DFT results

Formula & Symmetry & Case & Functional & Vacuum work function [eV] \\
\hline
Ba2LaRh & P4/nmm & (100) surface, 10.2 Å film & r2SCAN+rVV10 & 2.45 \\
Mg-Pd-In compound Mg$_3$PdIn & C2/m & (110) surface, film thickness 8.3 Å & LDA & 3.47 \\
titanium platinum selenide TiPtSe$_4$ & - & Nb-for-Ti substitution (Nb$_\text{Ti}$) in a sheet, on 1 of 6 sublattice sites & PBEsol & 4.66 \\
magnesium indium nitride Mg$_2$InN & R$\bar{3}$m & (11$\bar{2}$0) surface, film thickness 4.8 Å & r2SCAN+D3(BJ)-ATM & 4.13 \\
ScIrCoSn & F-43m & (110) surface, 6.7 Å film & PBEsol & 4.27 \\
Zr2NbSe6 & - & sheet & rev-vdW-DF2 & 5.21 \\
Sr-Pt-Zn compound SrPtZn & P4/nmm & (100) surface, film thickness 10.8 Å & rev-vdW-DF2 & 3.25 \\
Mg-Y-Pd-Ag compound MgYPdAg & F$\bar{4}$3m & (110) surface, film thickness 7.2 Å & HSE06 & 3.41 \\